Compound  Space group  Method  Remark  Result
ZrPt2SSe5  P3m1  rVV10  -  elastic stiffness constant C33 39.13 GPa; elastic stiffness constant C44 19.26 GPa; Voigt-Reuss-Hill Poisson ratio ν_VRH 0.243
Cu2CdGeS4  I-42m  r²SCAN  -  elastic stiffness constant C33 94.84 GPa; elastic stiffness constant C44 40.33 GPa; Voigt-Reuss-Hill Poisson ratio ν_VRH 0.329; longitudinal acoustic velocity (polycrystalline average) 5.031 km s⁻¹; S-wave velocity of the polycrystalline material 2.538 km s⁻¹; θ_D from elastic constants 313.2 K
Sr2YS3  P-3m1  PBEsol  -  elastic stiffness constant C33 113.6 GPa; elastic stiffness constant C44 58.18 GPa; free-carrier plasma energy averaged over all directions 3.305 eV; in-plane Drude plasma frequency 3.873 eV; free-carrier plasma energy in the c direction 1.662 eV; directionally averaged resistivity–mean free path product 29.91 10⁻¹⁶ Ω m²
Ta2RuAl3  P63/mmc  PBEsol  -  elastic stiffness constant C33 317.9 GPa; elastic stiffness constant C44 118.8 GPa; Voigt-Reuss-Hill Poisson ratio ν_VRH 0.270; longitudinal acoustic velocity (polycrystalline average) 5.756 km s⁻¹; S-wave velocity of the polycrystalline material 3.234 km s⁻¹; θ_D from elastic constants 433.4 K
SrMgAu2Si2  P-3m1  PBEsol  -  elastic stiffness constant C33 87.64 GPa; elastic stiffness constant C44 33.83 GPa; Voigt-Reuss-Hill Poisson ratio ν_VRH 0.283; longitudinal acoustic velocity (polycrystalline average) 4.145 km s⁻¹; S-wave velocity of the polycrystalline material 2.280 km s⁻¹; θ_D from elastic constants 279.6 K
Y2CuO2  I4/mmm  PBEsol  -  elastic stiffness constant C33 131.9 GPa; elastic stiffness constant C44 10.43 GPa; Voigt-Reuss-Hill Poisson ratio ν_VRH 0.341
BaIn2Ga2  I4/mmm  PBEsol  -  elastic stiffness constant C33 86.76 GPa; elastic stiffness constant C44 37.71 GPa; Voigt-Reuss-Hill Poisson ratio ν_VRH 0.240; longitudinal acoustic velocity (polycrystalline average) 3.623 km s⁻¹; S-wave velocity of the polycrystalline material 2.120 km s⁻¹; θ_D from elastic constants 239.1 K
Mg2GeTe4  I-42m  PBEsol  -  elastic stiffness constant C33 24.36 GPa; elastic stiffness constant C44 14.18 GPa; Voigt-Reuss-Hill Poisson ratio ν_VRH 0.340; longitudinal acoustic velocity (polycrystalline average) 2.728 km s⁻¹; S-wave velocity of the polycrystalline material 1.343 km s⁻¹; θ_D from elastic constants 138.5 K
Zr3NbZn2  P4/mmm  PBEsol  -  elastic stiffness constant C33 137.0 GPa; elastic stiffness constant C44 63.99 GPa; free-carrier plasma energy averaged over all directions 4.456 eV; in-plane Drude plasma frequency 5.001 eV; free-carrier plasma energy in the c direction 3.089 eV; directionally averaged resistivity–mean free path product 10.56 10⁻¹⁶ Ω m²
Ti3Cu4Ge2  P-62m  PBEsol  -  elastic stiffness constant C33 221.3 GPa; elastic stiffness constant C44 101.9 GPa; Voigt-Reuss-Hill Poisson ratio ν_VRH 0.281; longitudinal acoustic velocity (polycrystalline average) 5.995 km s⁻¹; S-wave velocity of the polycrystalline material 3.306 km s⁻¹; θ_D from elastic constants 457.8 K
Na2InAlS4  I-4  PBEsol  -  elastic stiffness constant C33 26.68 GPa; elastic stiffness constant C44 18.82 GPa; maximum zone-centre phonon frequency ω_max of the modelled cell 441.6 cm⁻¹; Voigt-Reuss-Hill Poisson ratio ν_VRH 0.349; longitudinal acoustic velocity (polycrystalline average) 4.125 km s⁻¹; S-wave velocity of the polycrystalline material 1.987 km s⁻¹
MoSi5C6  P3m1  GFN1-xTB (tight binding)  -  elastic stiffness constant C33 354.0 GPa; elastic stiffness constant C44 89.75 GPa; Voigt-Reuss-Hill Poisson ratio ν_VRH 0.244; longitudinal acoustic velocity (polycrystalline average) 9.446 km s⁻¹; S-wave velocity of the polycrystalline material 5.495 km s⁻¹; θ_D from elastic constants 798.4 K
ScTiRu  P-62m  PBEsol  -  elastic stiffness constant C33 162.6 GPa; elastic stiffness constant C44 43.73 GPa; Voigt-Reuss-Hill Poisson ratio ν_VRH 0.392; longitudinal acoustic velocity (polycrystalline average) 5.314 km s⁻¹; S-wave velocity of the polycrystalline material 2.241 km s⁻¹; θ_D from elastic constants 291.9 K
CuHg2BS4  I-4  r²SCAN  -  elastic stiffness constant C33 96.40 GPa; elastic stiffness constant C44 39.51 GPa; Voigt-Reuss-Hill Poisson ratio ν_VRH 0.336; longitudinal acoustic velocity (polycrystalline average) 4.306 km s⁻¹; S-wave velocity of the polycrystalline material 2.141 km s⁻¹; θ_D from elastic constants 266.8 K
WTaNbRu3  P4mm  PBEsol  -  elastic stiffness constant C33 370.3 GPa; elastic stiffness constant C44 67.77 GPa; free-carrier plasma energy averaged over all directions 5.600 eV; in-plane Drude plasma frequency 6.085 eV; free-carrier plasma energy in the c direction 4.474 eV; directionally averaged resistivity–mean free path product 7.383 10⁻¹⁶ Ω m²
MgYPt2Si2  P-3m1  PBEsol  -  elastic stiffness constant C33 147.0 GPa; elastic stiffness constant C44 46.28 GPa; free-carrier plasma energy averaged over all directions 5.429 eV; in-plane Drude plasma frequency 6.031 eV; free-carrier plasma energy in the c direction 3.961 eV; directionally averaged resistivity–mean free path product 12.02 10⁻¹⁶ Ω m²
Ru3HgSiGe  I4/mmm  r²SCAN  -  elastic stiffness constant C33 279.6 GPa; elastic stiffness constant C44 61.78 GPa; Voigt-Reuss-Hill Poisson ratio ν_VRH 0.334; longitudinal acoustic velocity (polycrystalline average) 5.109 km s⁻¹; S-wave velocity of the polycrystalline material 2.549 km s⁻¹; θ_D from elastic constants 350.9 K
BaCdAg2Zn  F222  PBEsol  doubtful: it relaxed to a cell whose proportions differ from the given one's by over 8%  elastic stiffness constant C33 66.83 GPa; elastic stiffness constant C44 16.89 GPa; Voigt-Reuss-Hill Poisson ratio ν_VRH 0.401; longitudinal acoustic velocity (polycrystalline average) 2.993 km s⁻¹; S-wave velocity of the polycrystalline material 1.217 km s⁻¹; θ_D from elastic constants 142.1 K
Ta3TiV2C6  P3m1  PBEsol  -  elastic stiffness constant C33 551.8 GPa; elastic stiffness constant C44 244.3 GPa; Voigt-Reuss-Hill Poisson ratio ν_VRH 0.224; longitudinal acoustic velocity (polycrystalline average) 7.607 km s⁻¹; S-wave velocity of the polycrystalline material 4.536 km s⁻¹; θ_D from elastic constants 692.4 K
BaMg2P2  I4/mmm  PBEsol  -  elastic stiffness constant C33 74.20 GPa; elastic stiffness constant C44 16.38 GPa; Voigt-Reuss-Hill Poisson ratio ν_VRH 0.264; longitudinal acoustic velocity (polycrystalline average) 4.895 km s⁻¹; S-wave velocity of the polycrystalline material 2.770 km s⁻¹; θ_D from elastic constants 321.2 K
Bi3Sb2Se  P-3m1  PBEsol  -  elastic stiffness constant C33 61.67 GPa; elastic stiffness constant C44 39.22 GPa; Voigt-Reuss-Hill Poisson ratio ν_VRH 0.370; longitudinal acoustic velocity (polycrystalline average) 3.052 km s⁻¹; S-wave velocity of the polycrystalline material 1.386 km s⁻¹; θ_D from elastic constants 149.9 K
Mg2CuInS4  I-42m  LDA  -  elastic stiffness constant C33 88.78 GPa; elastic stiffness constant C44 31.79 GPa; Voigt-Reuss-Hill Poisson ratio ν_VRH 0.358; longitudinal acoustic velocity (polycrystalline average) 5.364 km s⁻¹; S-wave velocity of the polycrystalline material 2.525 km s⁻¹; θ_D from elastic constants 306.9 K
Pb2As2STe4  R3m  rVV10  -  elastic stiffness constant C33 43.86 GPa; elastic stiffness constant C44 5.73 GPa; Voigt-Reuss-Hill Poisson ratio ν_VRH 0.359; longitudinal acoustic velocity (polycrystalline average) 2.759 km s⁻¹; S-wave velocity of the polycrystalline material 1.293 km s⁻¹; θ_D from elastic constants 137.6 K
Zr2PdNiCu2In2  P-4m2  PBEsol  -  elastic stiffness constant C33 179.1 GPa; elastic stiffness constant C44 79.26 GPa; Voigt-Reuss-Hill Poisson ratio ν_VRH 0.342; longitudinal acoustic velocity (polycrystalline average) 4.863 km s⁻¹; S-wave velocity of the polycrystalline material 2.385 km s⁻¹; θ_D from elastic constants 315.7 K